La2CrO6(001) slab (space group C2/c), 8.0 Å thick film | HISS+SOC | EA 2.39 eV
Sr2PdAg (space group Fm-3m), (110) surface, 7.9 Å film | r2SCAN meta-GGA | average nearest-neighbour interatomic distance 3.192 angstrom | film thickness t from the outermost nuclear positions 5.483 angstrom | shortest interatomic distance d_min 3.032 angstrom
Na3Ca2TaO6 (space group Fddd), neutral point defect V_Ca, 24-site supercell | r2SCAN meta-GGA | calculated largest gap near E_F 3.818 eV | calculated energy separation between the highest filled and lowest empty states 0.400 eV
Ta6Nb5 (space group C2/m), (100) surface, 17.6 Å film | HSE06 hybrid DFT (remark: doubtful: it includes the strain energy of another functional's geometry) | surface energy 2.66 J/m2
ordered Ba0.25Ca0.75O (space group Pm-3m) | HSE06 hybrid DFT | V/N 16.0 Å³/atom
FeCo4Pd5PtCu (space group Pm) | MACE-MPA-0 (machine-learned potential) | isotropic shear modulus μ (Hill approximation) 81.13 GPa | Hill Young's modulus E_H 211.3 GPa | Γ-point frequency of the computational cell's topmost phonon branch 233.4 cm-1 | ΔE_mix vs. Pmm2 FeCo4Pt6Cu and Pmm2 FeCo4Pd6Cu -5.863 meV atom⁻¹ | Poisson's ratio (Hill) 0.302 | polycrystalline longitudinal sound velocity 5.103 km/s
RuCo2CuAl4 (space group I4/mmm), (100) surface, 9.8 Å film | DFT (PBEsol) | net magnetic moment μ 0.09 Bohr magnetons per atom
ordered MgSe0.25Te0.75 (space group R3m), point defect Br_Se, 1/4 substitution | HSE06 hybrid DFT | calculated energy separation between the highest filled and lowest empty states 0.000 eV
zincblende Si0.5Ge0.5 (space group F-43m), point defect H_Ge, 1/27 substitution | DFT (PBEsol) (remark: doubtful: a missing or small moment may come from starting with too little spin, or none) | calculated energy separation between the highest filled and lowest empty states 0.000 eV
HfAgGe2 (space group P4/nmm), Sn substituting for Ge (next to 4 Ge and 4 Hf), 1 in 16 | BEEF-vdW (remark: doubtful: it includes the strain energy of another functional's geometry) | substitutional energy 0.35 eV
Y2CuAgSe4 (space group Pm) | PET-OMat-S (machine-learned potential) | polycrystalline shear wave velocity 1.989 km/s | Θ_D (elastic) 226.6 K
BaPd2Ge(11-20) slab (space group R-3m), 13.1 Å thick film | r2SCAN meta-GGA | density of electronic states g(E) within roughly 0.2 eV on either side of the Fermi level 0.534 states/eV per atom
ordered Cd0.5Zn1.5SiO4 (space group Imm2), point defect Ge_Si, 1/4 substitution | DFT (PBEsol) | calculated largest gap near E_F 1.374 eV | calculated energy separation between the highest filled and lowest empty states 1.374 eV
zinc-blende BeSe (space group F-43m), Sn substituting for Se, 1 in 27 | PBEsol+SOC (remark: doubtful: the moment doesn't fit the electron count, so bands are partly filled on this k-mesh) | total spin moment m_s of the cell 1.742 μB | largest on-site spin moment 0.463 μB | largest magnitude of the atomic orbital moment μ_L 0.063 μB
dilead trioxide, (001) thin film, ~9 Å thick, outermost Pb replaced by Si | r2SCAN meta-GGA | E_vac − E_VBM 5.93 eV
Ca2LaYGa4Si2Ge2 (space group C2/m) | HSE06 hybrid DFT | E_form -0.60 eV atom⁻¹
AuAl (space group Pnma), point defect Zn_Al, dopant: Zn, 12.5% | N12 | density of electronic states g(E) within roughly 0.4 eV on either side of the Fermi level 0.238 states/eV per atom
ScHf3Ir12 (space group P4/mmm), neutral point defect H_i, 32-site supercell, all Δμ = 0 relative to the elemental phases | r2SCAN+SOC (remark: doubtful: it includes the strain energy of another functional's geometry) | formation energy -0.03 eV
MgHfZn2(110) slab (space group Fm-3m), 6.9 Å thick film | r2SCAN+SOC | surface energy 1.39 J/m2
ordered Ta0.25Nb0.75Co2 (space group P3m1), neutral point defect Co_Nb (next to 12 Co, 3 Nb and 1 Ta), 36-site supercell, all Δμ = 0 relative to the elemental phases | PET-OMat-S (machine-learned potential) | formation energy 0.46 eV
Ti2Al3(100) slab (space group I4/mmm), 8.3 Å thick film | r2SCAN meta-GGA | average nearest-neighbour interatomic distance 2.716 angstrom | film thickness t from the outermost nuclear positions 6.769 angstrom | shortest interatomic distance d_min 2.620 angstrom
La8Ge3AsTe4 (space group R-3m), neutral point defect V_Te (site 2 of 2), 32-site supercell | r2SCAN+rVV10 | density of electronic states g(E) within roughly 0.4 eV on either side of the Fermi level 0.365 states/eV per atom
LaZnSi (space group I41md) | DFT (PBEsol) | elastic stiffness c33 177.3 GPa | elastic stiffness c44 62.01 GPa | Poisson's ratio (Hill) 0.212 | polycrystalline longitudinal sound velocity 5.206 km/s | polycrystalline shear wave velocity 3.148 km/s | Θ_D (elastic) 371.6 K
ruthenium diboride (space group Pmmn) | DFT-LDA | density of electronic states g(E) within roughly 0.4 eV on either side of the Fermi level 0.252 states/eV per atom